- K$_2$NpI$_4$Cl$_2$ (No. 12): r2SCAN+U formation energy per atom -1.66 eV/atom
- Pd2AuZn6 (P-62m): DFT-r2SCAN formation energy per atom -0.30 eV/atom
- Pd$_8$Cu$_3$Au$_8$ (No. 2): DFT-r2SCAN formation energy per atom -0.10 eV/atom
- CsBaCrO$_4$ (No. 11): r2SCAN+U formation energy per atom -2.39 eV/atom
- TiNiP$_2$ (No. 129): DFT-r2SCAN formation energy per atom -0.84 eV/atom
- lithium beryllium phosphate (No. 82): DFT-r2SCAN formation energy per atom -2.68 eV/atom
- PtInSb (No. 216): DFT-r2SCAN formation energy per atom -0.46 eV/atom
- Nd$_2$MgCu$_2$ (No. 127): DFT-r2SCAN formation energy per atom -0.19 eV/atom
- Sr$_4$Ru$_6$O$_{18}$F (No. 197): DFT-r2SCAN formation energy per atom -1.86 eV/atom
- Sr$_2$CaPd$_9$ (No. 166): DFT-r2SCAN formation energy per atom -0.53 eV/atom
- CsYbP$_2$O$_7$ (No. 14): DFT-r2SCAN formation energy per atom -2.81 eV/atom
- K$_2$CuRh$_3$F$_{12}$ (No. 12): DFT-r2SCAN formation energy per atom -2.03 eV/atom